We ran DFT (PBE) on BaSrZr2O6 (Pmm2) and found that its m_e* is 0.56 m_e.
When K4CuAgP2 (C2/m, no. 12) is calculated with DFT (PBEsol), the m_e* is 0.37 m_e.
When tetragonal perovskite KNbO3 (-2.25% uniaxial strain along [110], other dimensions held) is calculated with WC, the m_e* is 0.37 m_e.
We ran optB88-vdW on LaOH (Fddd, no. 70) (at 12 GPa) and found that its m_e* is 0.52 m_e.
When YSc3InN5 (R3m, no. 160) is calculated with DFT (PBE), the m_e* is 0.36 m_e.
We ran WC on an ultrathin sheet of GeI2 and found that its m_e* is 0.23 m_e.
We ran PBEsol+U on Pb2SnTiO6 (P4mm, no. 99) and found that its m_e* is 0.40 m_e.
We ran DFT (PBE) on In3GaN4 (C2/m) and found that its m_e* is 0.09 m_e.
When orthorhombic LaInO3 (Pnma) (-1.5% uniaxial strain along [010]) is calculated with DFT (PBE), the m_e* is 0.47 m_e.
We ran DFT (LDA) on Zn2SeTe (P3m1, no. 156) (-2% biaxial strain in the (10-10) plane) (remark: doubtful: the gap is so narrow that the bands may be inverted) and found that its m_e* is 0.07 m_e.
We ran DFT (PBEsol) on V2O5 (P2_1/c, no. 14) and found that its m_e* is 0.98 m_e.
When SnMgO2 (P2_1/m, no. 11) is calculated with DFT (LDA), the m_e* is 0.64 m_e.